[r2SCAN+rVV10] zinc- and tantalum-codoped wurtzite AlN, with 33.3% and 16.7% of cation sites occupied, respectively, stress-free, Al24Zn16Ta8N48 SQS supercell, one configuration (remark: linear only in small strains): vL along c at constant D = 6.79 km/s
[r2SCAN+rVV10] wurtzite AlN doped with 33.3% In on the cation sites, (0001) film, -3% biaxial strain, one Al32In16N48 SQS: volume per cation site = 22.78 Å3, c/a axial ratio = 1.692, mean wurtzite internal parameter u = 0.3706, half the trace of the in-plane stress tensor (tensile positive) = -13.0 GPa